First-principles data

At the r²SCAN on HSE06 geometries level, the Au–Sn complex (Au(Si)–Sn(Si)) in c-elemental silicon (charge +1, spin 1, about C3v symmetry, nucleus: Si with 4 Si at 2.35 to 2.36 Å, 5.94 Å from the atom with the most spin, mean of 6 alike) (remark: the ground state is unsure) shows a Voronoi atomic spin population ρ of 0.032 electrons.
At the r²SCAN+rVV10 level, Ce-doped tetragonal Hf0.5Zr0.5O2 (P42/nmc) with 12.5% of the cation sites substituted (ε_xx = ε_yy = 0% referred to the polar phase's (001) plane, this phase's own lowest-energy orientation, one SQS realization, Hf14Zr14Ce4O64) shows a mean atomic charge of Zr from Bader analysis of 2.69 e.
According to r²SCAN, an In atom (neighbours O at 2.06, 2.07, 2.15, 2.17 and 2.62 Å; nearest metal Ga at 2.93 Å; 2.51 Å from the defect) at an O vacancy (charge +2; the missing O was bonded to 1 In, 1 Ga and 2 Zn; nearest metals Ga at 2.2 Å, Zn at 2.2 Å, Zn at 2.3 Å, In at 2.5 Å and Zn at 2.9 Å) in amorphous 1:3:6 indium-gallium-zinc oxide (remark: not checked against measurements; a learned potential made the glass; without the cell's charged background, about 0.2 eV higher per unit of positive charge; with the core hole its sign may differ) has an initial-state contribution to the In 1s binding energy shift from the average over In atoms in the defect-free film of 0.72 eV and an initial-state In 1s core-level binding energy shift relative to the same atom in the defect-free structure of 0.55 eV.
At the r²SCAN+rVV10 level, a single Ir adatom at a close-packed step of Pt(100) (remark: the adatom is metastable, as it's lower once it enters or rearranges the surface; functionals disagree on its spin) shows an adsorption energy difference between the foot of the step and the terrace (step minus terrace, negative if the step is favored) of -0.248 eV.
At the DD-r²SCAN level, the F–Li complex (F(O)–Li(Zn)) in indium gallium zinc oxide (InGaZnO4) in P2/m (cation-ordered structure, O site coordinated by 3 In + 1 Zn (mean distance 2.12 Å), total magnetic moment 2 μB for q = +2 and 1 μB for q = +1) (remark: such values missed their lab check) shows a classical (Franck-Condon) emission energy for radiative electron capture at charge +2 of 2.19 eV and a vertical photoionization energy for hole emission from charge state +2 of 1.90 eV.
According to HSE06 on r²SCAN geometries, an O atom (bonded to 1 In and 3 Zn; 3.49 Å from the defect) at an O vacancy (charge +2; the missing O was bonded to 1 In and 3 Zn; nearest metals Zn at 2.4 Å, In at 2.4 Å, Zn at 2.5 Å, Zn at 2.7 Å and Zn at 2.9 Å) in amorphous ternary oxide containing indium and zinc in a mole ratio of 1 to 3 (remark: such values missed their lab check; a learned potential made the glass) has a ¹⁷O C_Q of 4.52 MHz.
At the PBE0-D3(BJ)/SMD//B3LYP-D4 level, the aqueous cleavage of the Si-O bond of Si(OH)3-OAl(OH)3⁻ (a cluster model of a silicate of Al) by F⁻ (3 further explicit waters, etchant at 1 mol/L, associative path) (remark: this method missed its lab check; the change with temperature is unreliable; continuum solvation is poor at so high a charge; the metal has fewer neighbors than in many solids, so may react far more easily than its film; the metal may hold too few waters; forms with a further bridge, which can be much lower, were left out) shows a lg(k/s⁻¹) per bond from Eyring theory at 80 °C and c(etchant) = 1 mol/L of -3.7.
According to rev-vdW-DF2, the reaction Rh(CH2CHCH2)(CH2CHCH)* → Rh(CH2CHCH2)* + CH2CHCH* on Al/Rh-terminated RhAl(110) precovered with 3.0 I per nm² (1.01 nm² cell) (remark: this method puts whole depositions too far uphill) has an energy of reaction with all species adsorbed separately of 0.17 eV.